Calculated properties

Within DFT-r2SCAN, Nb2Pd8In (C2/m) is found to have an unscreened free-electron (Drude) plasma energy of 2.80 eV, a lowest principal unscreened plasma frequency of 2.45 eV, a solar absorptance α_s (opaque) of 38 %, a daylight transmittance of a 10 nm film of 18 %, a hyperbolic window width of 0.00 eV and an average imaginary part of the interband relative permittivity (800–2500 nm) of 52.
Within DFT-r2SCAN, HfZr2TaN (No. 123) is found to have a plasma frequency of 4.59 eV, a root-mean-square Fermi velocity of 5.09 ×10⁵ m/s, a resistivity–mean free path product (ρλ) of 12.0 ×10⁻¹⁶ Ω m², a minimum plasma frequency of 4.57 eV, a largest intraband plasma frequency of 4.62 eV and a product of resistivity and electron mean free path along the most favourable axis of 11.8 ×10⁻¹⁶ Ω m².